compound; symmetry; case; functional; remark; result
BaSrZrMnO6; F-43m; -; HSE; not the ground state; bulk modulus B 179 GPa
orthorhombic LaTaO4; -; (110) surface plane, 11.4 Å film; GGA-PBEsol; -; calculated band gap 3.95 eV
Ga2SiSe; I-42d; (110) surface plane, 4.0 Å film; GGA-PBEsol; -; surface formation energy 0.57 J/m2
SrPb3Ba2B2N6; I4mm; -; vdW-DF3-opt1; -; volume 18.7 Å^3/atom
Mg3HfNi4; P4/mmm; (110) surface, 4.3 Å film; PBEsol+DMFT; -; "largest paramagnetic-state d-shell local moment at long times 0.100 μ_B; largest unscreened (instantaneous) d-shell local moment 0.975 μ_B; quasiparticle mass enhancement factor m*/mb 1.280"
Ta5V5Si6; Amm2; -; r²SCAN; -; "lattice parameter a 4.926 angstrom; cell length b 12.55 angstrom; unit-cell edge length c 7.390 angstrom"
Pt4Sn; I4/m; (101) surface plane, 10.2 Å film; r²SCAN; -; calculated band gap 0.00 eV
TiFeCoSn; F-43m; (110) surface plane, 8.5 Å film; SOGGA; -; magnetic moment 0.42 μ_B/atom
Pt3Ir2Co; Cmmm; -; r²SCAN; -; volume 14.3 Å^3/atom
Cu2ZnGeS2Se2; P1; -; GGA-PBEsol; -; volume 19.7 Å^3/atom
La3Te2S; P-3m1; (11-20) surface plane, 8.6 Å film; DFT-LDA; -; calculated band gap 0.00 eV
Rb2LiIrH6; P-3m1; (11-20) surface, 5.9 Å film; DFT-LDA; doubtful: it includes the strain energy of another functional's geometry; surface formation energy 0.35 J/m2
InAl2GaP3As; Pm; -; PBEsol+D3(BJ); doubtful: it includes the strain energy of another functional's geometry; alloy formation enthalpy from the Pm parent compounds InGa3P3As and InAl3P3As -2.942 meV/atom
Cd3Zn3Te4Se2; Cm; -; Stillinger-Weber (force field); -; volume 29.0 Å^3/atom
La2PdCu3Zn4; P-4m2; -; r²SCAN; -; "lattice parameter a 4.359 angstrom; unit-cell edge length c 9.703 angstrom"
La3Pt7Ag2; C2/m; neutral Pt-on-Ag antisite defect (Pt_{Ag}), 36-atom cell; r²SCAN; -; density of states within about 0.4 eV of the Fermi energy 0.534 states/eV per atom